At the r2SCAN+rVV10//rev-vdW-DF2 level, the dissociation of adsorbed TaCl5 into adsorbed TaCl4 and adsorbed Cl on the Al-terminated (110) surface of Al3Ta precovered with 7.2 Cl per nm² (1.4 nm² cell) (remark: the same calculation in rev-vdW-DF2 missed its lab check on clean surfaces' barriers; the barrier may be far too high, as the path may not begin at the reactant's lowest pose; the surface itself rearranges; counts from the reactant's rearranged layer; may include a further rebuilding of the surface; DFT didn't follow the whole path) shows an E_TS − E(gas-phase reactant) of 0.58 eV. At the hybrid DFT (HSE06) level, C interstitial near the nitrided SiO2/4H-SiC interface on the polar (0001) and (000-1) faces (5.5 Å into the amorphous SiO2 from interface 1, the Si face, (0001), of 4H-SiC against nitrided SiO2, bonded to 1 O + 1 Si at charge +2, bonded to 1 O + 2 Si at charge -1) (remark: one site in one model; includes a wider rearrangement of the stack; this method missed its lab check; includes rebonding) shows a mass-weighted distortion ΔQ (+2/0) of 10.5 amu^½ Å.